DFT-r2SCAN gives the plutonium niobium oxide PuNb2O8 [C2/m] a magnetisation μ$_{0M}$ of 0.17 T.